Crystal; System; Functional; Remark; ⟨τ_ph-def⁻¹⟩ at 1 THz (mass difference only) [ns⁻¹]
beta-Ga2O3; Ni_Ga, 1×10²⁰ defects per cm³ on octahedral gallium sites, each of charge +1, ignoring scattering by free electrons and holes; PBEsol (partly with r²SCAN force constants) + T-matrix and Boltzmann transport; "the same calculation in r2SCAN missed its lab check on dopants that give free carriers; the change in the bonds probably reaches beyond the atoms calculated; the longest shear waves are probably too slow"; 0.0023